{"formula": "zinc-blende GaAs", "sg": "F-43m", "case": "interstitial F, charge -1", "xc": "r2SCAN meta-GGA", "nearest-neighbor F–Ga distance (4 Ga atoms) [Å]": 2.31, "radial force constant k_r between F and each of its 4 nearest Ga neighbours [eV/Å²]": -0.9, "nearest-neighbor F–As distance (6 As atoms) [Å]": 2.91, "radial force constant k_r between F and each of its 6 nearest As neighbours [eV/Å²]": 1.8}